Computed values

- low-density non-crystalline InGaZnO4 (mass density 5.24 g/cm³), O atom (neighbours Zn at 1.82 Å (which has 3 O), Ga at 1.88 Å (4 O), Zn at 1.90 Å (4 O); 2.99 Å from the defect) at an O vacancy (charge 0; the missing O was bonded to 2 Ga and 1 Zn; nearest metals Ga at 1.6 Å, Ga at 1.7 Å, Zn at 2.6 Å, Ga at 3.3 Å and Zn at 3.5 Å), smeared by 1 eV, energy axis anchored to the peak position measured for ZnO: LAK with a full core hole on r2SCAN geometries (remark: not checked against measurements; a learned potential made the glass) maximum cross-section σ_max of the 1st of 3 O K-edge absorption peaks 0.90 Mb, oxygen K-edge photoabsorption cross section at peak 2 of 3 1.01 Mb, O K-edge XANES intensity at the top of peak 3 of 3 (as a cross section) 0.45 Mb